Computed values

- a-GaZnO (Ga:Zn = 5:1), Ga atom (bonded to 4 O at 1.80 to 1.87 Å), pristine, quenched model 6: r2SCAN with semicore states (remark: such values missed their lab check; a learned potential made the glass) nuclear quadrupole coupling constant C_Q of ⁷¹Ga -17.0 MHz
- Ga$_{2}$O$_{3}$ with an amorphous structure, Ga atom (bonded to 4 O; 3.59 Å from the defect) at an O vacancy holding two H (charge 0; as two H on metals; the missing O was bonded to 3 Ga; nearest metals Ga at 1.7 Å, Ga at 2.1 Å, Ga at 2.9 Å, Ga at 3.2 Å and Ga at 3.5 Å): HSE06 on r2SCAN geometries (remark: such values missed their lab check; a learned potential made the glass) nuclear quadrupole coupling constant C_Q of ⁷¹Ga -12.6 MHz
- non-crystalline In–Ga–Zn oxide with [In]:[Ga]:[Zn] = 3:2:1, Ga atom (neighbours O at 1.81, 1.88 and 1.92 Å; H at 1.53 Å; nearest metal Zn at 2.75 Å; 1.53 Å from the defect) at an O vacancy with two H 2.1 and 4.1 Å away (charge +2; as one H on metal and a hydroxyl; the missing O was bonded to 1 In and 2 Ga; the metals nearest to the vacant site are Ga at 2.4 Å, In at 2.5 Å, Ga at 2.6 Å, In at 3.2 Å and In at 3.3 Å): LAK on r2SCAN geometries (remark: such values missed their lab check; a learned potential made the glass) nuclear quadrupole coupling constant C_Q of ⁷¹Ga -33.2 MHz, asymmetry parameter of the nuclear quadrupole interaction 0.72
- a-GaZnO (Ga:Zn = 2:1), Ga atom (bonded to 4 O; 2.70 Å from the defect) at interstitial H (charge -1; as a hydroxyl; nearest metals Ga at 2.5 Å, Zn at 2.5 Å, Zn at 2.5 Å, Zn at 2.6 Å and Ga at 2.7 Å): HSE06 on r2SCAN geometries (remark: such values missed their lab check; a learned potential made the glass; metals trap two of the electrons; includes a lasting rearrangement of the glass) nuclear quadrupole coupling constant C_Q of ⁷¹Ga 10.5 MHz
- a-InGaO (In:Ga = 3:1), Ga atom (bonded to 4 O at 1.84 to 1.88 Å), pristine, quenched model 6: r2SCAN with semicore states (remark: such values missed their lab check; a learned potential made the glass) nuclear quadrupole coupling constant C_Q of ⁷¹Ga -14.9 MHz
- a-InGaO (In:Ga = 2:1), Ga atom (bonded to 5 O; 3.07 Å from the defect) at an O vacancy with one H 2.8 Å away (charge -1; as H on metal; the missing O was bonded to 2 In and 2 Ga; the metals nearest to the vacant site are In at 1.8 Å, Ga at 1.9 Å, In at 2.2 Å, Ga at 2.5 Å and Ga at 3.6 Å): r²SCAN (remark: such values missed their lab check; a learned potential made the glass; metals trap two of the electrons, and in HSE06 such forms are almost never as stable as charge +1; includes a lasting rearrangement of the glass) nuclear quadrupole coupling constant C_Q of ⁷¹Ga -12.2 MHz, asymmetry parameter of the nuclear quadrupole interaction 0.54
- a-GaZnO (Ga:Zn = 1:1), Ga atom (bonded to 4 O; 3.87 Å from the defect) at interstitial H (charge -1; as a hydroxyl; nearest metals Zn at 2.4 Å, Zn at 2.5 Å, Ga at 2.6 Å, Ga at 2.7 Å and Zn at 2.7 Å): LAK on r2SCAN geometries (remark: such values missed their lab check; a learned potential made the glass; metals trap two of the electrons; includes a lasting rearrangement of the glass) nuclear quadrupole coupling constant C_Q of ⁷¹Ga 20.6 MHz
- non-crystalline In–Ga–Zn oxide with [In]:[Ga]:[Zn] = 2:3:1, Ga atom (bonded to 4 O; 1.84 Å from the defect) at an O vacancy with one H 5.5 Å away (charge +1; as H on metal; the missing O was bonded to 1 In and 2 Ga; the metals nearest to the vacant site are Ga at 1.8 Å, Ga at 2.1 Å, In at 2.3 Å, Ga at 2.8 Å and Ga at 3.3 Å): LAK on r2SCAN geometries (remark: such values missed their lab check; a learned potential made the glass) nuclear quadrupole coupling constant C_Q of ⁷¹Ga 23.6 MHz
- a-InGaO (In:Ga = 1:2), Ga atom (bonded to 5 O at 1.87 to 2.03 Å), pristine, quenched model 7: r2SCAN with semicore states (remark: such values missed their lab check; a learned potential made the glass) nuclear quadrupole coupling constant C_Q of ⁷¹Ga 12.4 MHz
- a-InGaO (In:Ga = 1:5), Ga atom (bonded to 4 O at 1.80 to 1.87 Å), pristine, quenched model 5: r2SCAN with semicore states (remark: such values missed their lab check; a learned potential made the glass) nuclear quadrupole coupling constant C_Q of ⁷¹Ga -13.6 MHz
- non-crystalline In–Ga–Zn oxide with [In]:[Ga]:[Zn] = 1:2:1, Ga atom (bonded to 4 O; 2.89 Å from the defect) at interstitial H (charge +1; as a hydroxyl; nearest metals Ga at 2.4 Å, Ga at 2.8 Å, Ga at 2.8 Å, Zn at 2.8 Å and Ga at 2.9 Å): LAK on r2SCAN geometries (remark: such values missed their lab check; a learned potential made the glass; includes a lasting rearrangement of the glass; the sign means little, as η is near 1) nuclear quadrupole coupling constant C_Q of ⁷¹Ga -22.5 MHz
- non-crystalline In–Ga–Zn oxide with [In]:[Ga]:[Zn] = 2:1:2, Ga atom (bonded to 4 O at 1.81 to 1.86 Å), pristine, quenched model 6: LAK on r2SCAN geometries (remark: such values missed their lab check; a learned potential made the glass) nuclear quadrupole coupling constant C_Q of ⁷¹Ga -12.0 MHz
- non-crystalline In–Ga–Zn oxide with [In]:[Ga]:[Zn] = 4:1:1, Ga atom (bonded to 5 O; 3.87 Å from the defect) at an O vacancy with one H 4.1 Å away (charge -1; as H on metal; the missing O was bonded to 3 In and 1 Ga; the metals nearest to the vacant site are In at 1.6 Å, In at 1.7 Å, In at 2.5 Å, In at 3.3 Å and In at 3.4 Å): r²SCAN (remark: such values missed their lab check; a learned potential made the glass; it may ionize in a larger cell; metals trap two of the electrons, and in HSE06 such forms are almost never as stable as charge +1) nuclear quadrupole coupling constant C_Q of ⁷¹Ga 14.5 MHz, asymmetry parameter of the nuclear quadrupole interaction 0.51
- amorphous In-Ga-Zn oxide (In:Ga:Zn = 1:3:2), Ga atom (bonded to 4 O at 1.83 to 1.86 Å), defect-free, quenched sample 8: LAK on r2SCAN geometries (remark: such values missed their lab check; a learned potential made the glass) nuclear quadrupole coupling constant C_Q of ⁷¹Ga 10.6 MHz
- a-GaZnO (Ga:Zn = 1:2), Ga atom (bonded to 4 O at 1.83 to 1.87 Å), pristine, quenched model 3: r2SCAN with semicore states (remark: such values missed their lab check; a learned potential made the glass; the sign means little, as η is near 1) nuclear quadrupole coupling constant C_Q of ⁷¹Ga -10.5 MHz
- InGaZnO$_{4}$ with an amorphous structure, Ga atom (with a share of the trapped electrons; neighbours O at 1.85, 1.93 and 1.94 Å; nearest metal Zn at 2.40 Å; 1.7 Å from the defect) at an O vacancy holding one H (charge -1; as H on metal; the missing O was bonded to 1 In, 1 Ga and 1 Zn; nearest metals Ga at 1.7 Å, Zn at 1.7 Å, In at 2.4 Å, Ga at 2.6 Å and In at 2.9 Å): r²SCAN (remark: such values missed their lab check; a learned potential made the glass; it may ionize in a larger cell; metals trap two of the electrons, and in HSE06 such forms are almost never as stable as charge +1) nuclear quadrupole coupling constant C_Q of ⁷¹Ga -19.4 MHz, asymmetry parameter of the nuclear quadrupole interaction 0.88